Crystal & System & Method & Remark & Result \\
\hline
F-substituted a-HfO2 (initially bare, 7.5 O nm⁻² replaced, 2 F for each) & reaction O(surface) + 2 HF(g) → 2 F(surface) + H2O(g), 1.20 nm² supercell & RPBE//r²SCAN+rVV10 & not checked against measurements; a rebuilt layer, which a real surface needn't reach; one patch of a glass that a learned potential made; the slab may be too thin & mean differential reaction energy over the range from zero to this coverage -1.42 eV; mean energy change of the reaction on going from 5.0 nm⁻² to this coverage -0.98 eV \\
otherwise bare amorphous Al2O3 slab carrying 14.4 adsorbed HF per nm² & reaction HF(g) → HF(surface, split or whole), 1.11 nm² supercell & r²SCAN+rVV10 & not checked against measurements; a rebuilt layer, which a real surface needn't reach; one patch of a glass that a learned potential made; the slab may be too thin & mean differential reaction energy over the range from zero to this coverage -1.51 eV; mean energy change of the reaction on going from 9.9 nm⁻² to this coverage -1.25 eV \\
initially bare Cu(110), after adsorbing 8.4 S per nm² & reaction S(g) → S(surface), 0.72 nm² cell & r²SCAN+rVV10 & this method missed its lab check; a rebuilt layer, which a real surface needn't reach & mean differential reaction energy over the range from zero to this coverage -4.73 eV \\
initially clean AlN(10-10) after adsorption of 6.5 F atoms per nm² & reaction HF(g) → F(surface) + 1/2 H2(g), 0.93 nm² supercell & rev-vdW-DF2//r²SCAN+rVV10 & not checked against measurements; a rebuilt layer, which a real surface needn't reach & mean differential reaction energy over the range from zero to this coverage -1.48 eV \\
initially clean NiAl(110) after adsorption of 4.3 F atoms per nm² & reaction F(g) → F(surface), 0.92 nm² supercell & rev-vdW-DF2//r²SCAN+rVV10 & r2SCAN+rVV10 missed its lab check; a rebuilt layer, which a real surface needn't reach & mean differential reaction energy over the range from zero to this coverage -5.12 eV \\
β-Si3N4(0001) terminated with 6.0 NH2 and 6.0 NH per nm², at an adsorbed HF coverage of 2.7 per nm² & reaction HF(g) → HF(surface, split or whole), 1.50 nm² supercell & r²SCAN+rVV10 & not checked against measurements & mean differential reaction energy over the range from zero to this coverage -1.22 eV; mean energy change of the reaction on going from 1.3 nm⁻² to this coverage -1.31 eV \\
anatase TiO2(001) with 4.7 terminal OH nm⁻², after Br substitution of 4.7 OH nm⁻² & reaction OH(surface) + 1/2 Br2(g) → Br(surface) + 1/2 O2(g) + 1/2 H2(g), 1.28 nm² supercell & HSE06//r²SCAN+rVV10 & not checked against measurements & mean differential reaction energy over the range from zero to this coverage 2.10 eV \\
initially adsorbate-free β-Ga2O3(010) surface in a rearranged configuration, at an adsorbed HCl loading of 5.1/nm² & reaction HCl(g) → HCl(surface, split or whole), 1.37 nm² supercell & rev-vdW-DF2//r²SCAN+rVV10 & not checked against measurements; a rebuilt layer, which a real surface needn't reach & mean differential reaction energy over the range from zero to this coverage -1.93 eV; mean energy change of the reaction on going from 2.9 nm⁻² to this coverage -1.65 eV \\
initially bare cubic TaN(100), after adsorbing 2.6 Cl per nm² & reaction HCl(g) → Cl(surface) + 1/2 H2(g), 0.77 nm² cell & rev-vdW-DF2//r²SCAN+rVV10 & not checked against measurements; the starting surface has a lower form & mean differential reaction energy over the range from zero to this coverage -1.91 eV \\
hydroxylated bixbyite In2O3(111) (3.4 bridging OH/nm²) after adsorption of 4.5 HF/nm² & reaction HF(g) → HF(surface, split or whole), 1.78 nm² supercell & HSE06//r²SCAN+rVV10 & not checked against measurements; a rebuilt layer, which a real surface needn't reach & mean differential reaction energy over the range from zero to this coverage -1.20 eV; mean energy change of the reaction on going from 3.4 nm⁻² to this coverage -0.87 eV \\
Cl-modified α-quartz SiO2(0001) with Cl in place of 0.7 OH per nm², on a surface of 9.7 geminal silanols per nm² & reaction OH(surface) + 1/2 Cl2(g) → Cl(surface) + 1/2 O2(g) + 1/2 H2(g), 1.44 nm² supercell & RPBE//r²SCAN+rVV10 & not checked against measurements & mean differential reaction energy over the range from zero to this coverage 1.94 eV \\
F-exchanged OH,H-co-terminated Si(100)-(2×1) (one OH and one H per dimer, every OH on the same side of the row) with 1.7 OH per nm² converted to F & reaction OH(surface) + HF(g) → F(surface) + H2O(g), 1.18 nm² supercell & r²SCAN+rVV10 & this method missed its lab check on metals & mean differential reaction energy over the range from zero to this coverage -0.36 eV; mean energy change of the reaction on going from 0.8 nm⁻² to this coverage -0.38 eV \\
iridium (111) surface, bare before adsorption, with 3.9 × 10¹⁴ Cl atoms/cm² adsorbed & reaction HCl(g) → Cl(surface) + 1/2 H2(g), 0.76 nm² supercell & rev-vdW-DF2//r²SCAN+rVV10 & r2SCAN+rVV10 missed its lab check & mean differential reaction energy over the range from zero to this coverage -0.85 eV \\
ruthenium (0001) surface, bare before adsorption, with 7.9 × 10¹⁴ Br atoms/cm² adsorbed & reaction HBr(g) → Br(surface) + 1/2 H2(g), 0.76 nm² supercell & r²SCAN+rVV10 & this method missed its lab check & mean differential reaction energy over the range from zero to this coverage -1.73 eV \\
clean p(2×2)-reconstructed Ge(100) surface with asymmetric (buckled) dimers after uptake of 1.6 H atoms/nm² & reaction 1/2 H2(g) → H(surface), 1.28 nm² supercell & RPA@PBEsol//r²SCAN+rVV10 & r2SCAN+rVV10 missed its lab check on metals & mean differential reaction energy over the range from zero to this coverage -0.51 eV \\
surface formed by adsorbing HBr on bare MgO(100) at an areal density of 2.8 nm⁻² & reaction HBr(g) → HBr(surface, split or whole), 1.41 nm² supercell & HSE06//r²SCAN+rVV10 & not checked against measurements; a rebuilt layer, which a real surface needn't reach & mean differential reaction energy over the range from zero to this coverage -1.25 eV; mean energy change of the reaction on going from 0.7 nm⁻² to this coverage -1.23 eV \\